Calculated properties

Q: What does HSE06 give for Sc4AlGa3 (Cm) (at 10 GPa)?
A: The electronic density of states near the Fermi level (within about 0.2 eV) is 0.690 states/eV per atom.

Q: What does r²SCAN+D4 give for LaLuCu2O2Se2 (P4mm, #99) (uniaxial strain ε = -2.4% along [100])?
A: The atomic volume is 16.6 A^3/atom.